According to r2SCAN meta-GGA, ScZr$_{5}$N$_{6}$ (C2/m) has a mean density of states in a window of roughly ±0.4 eV centred on E$_{F}$ of 0.279 states/eV per atom.

According to HSE06 hybrid DFT, bromine substituting for nitrogen (BrN) in WC-type MoN (12.5% Br-doped) has a mean density of states in a window of roughly ±0.4 eV centred on E$_{F}$ of 0.283 states/eV per atom.

According to r²SCAN+SOC, La2Ir4RhGe3 (P-4m2) has a mean density of states in a window of roughly ±0.4 eV centred on E$_{F}$ of 0.553 states/eV per atom.

According to r²SCAN+SOC, a neutral Hg vacancy in Hg2NbF6 (P-31m) (27-atom cell) has a mean density of states in a window of roughly ±0.4 eV centred on E$_{F}$ of 0.066 states/eV per atom.

At the DFT (PBEsol) level, silver substituting for gold (AgAu) (4-fold site) in BaAu$_{2}$GaSi (Cmme) (1 out of 12) shows a mean density of states in a window of roughly ±0.4 eV centred on E$_{F}$ of 0.494 states/eV per atom.

According to DFT (PBEsol), Nb$_{6}$AsPS$_{12}$ (Pm) has a mean density of states in a window of roughly ±0.4 eV centred on E$_{F}$ of 0.437 states/eV per atom.

At the HSE06 hybrid DFT level, a neutral calcium antisite on the palladium site (CaPd) (site 2 of 2) in Ca$_{5}$Pd$_{2}$Ge (Fmmm) (supercell size: 32 atoms) shows a mean density of states in a window of roughly ±0.4 eV centred on E$_{F}$ of 0.473 states/eV per atom.

At the r2SCAN meta-GGA level, Cu3Au-type MnNi$_{3}$ shows a mean density of states in a window of roughly ±0.4 eV centred on E$_{F}$ of 0.648 states/eV per atom, a spin polarization near the Fermi level of -29.74 %, a Hill-averaged shear modulus G$_{H}$ of 95.98 GPa, an E$_{VRH}$ of 245.8 GPa, an elastic tensor component C$_{11}$ of 257.4 GPa and an elastic tensor component C$_{12}$ of 150.8 GPa.

According to DFT (PBEsol), palladium substituting for chromium (PdCr) in rock-salt CrN (1 out of 16) (remark: not the ground state) has a mean density of states in a window of roughly ±0.4 eV centred on E$_{F}$ of 0.999 states/eV per atom, a spin polarization near the Fermi level of 47.45 % and a maximum site-projected spin moment of 1.871 μ_B.

According to r2SCAN meta-GGA, niobium substituting for vanadium (Nb$_\text{V}$) in ZrV$_{4}$Mo (F$\bar{4}$3m) (1 out of 16) has a mean density of states in a window of roughly ±0.4 eV centred on E$_{F}$ of 1.197 states/eV per atom.

According to DFT (PBEsol), neutral interstitial oxygen (O$_\text{i}$) in Ti$_{4}$Cu$_{3}$O$_{12}$ (Im$\bar{3}$) (supercell size: 38 atoms) has a mean density of states in a window of roughly ±0.4 eV centred on E$_{F}$ of 0.302 states/eV per atom.

According to DFT (PBEsol), Si substituting for Ga in AgCu2GaS4 (I-42m) (1 in 4) has a mean density of states in a window of roughly ±0.4 eV centred on E$_{F}$ of 0.575 states/eV per atom.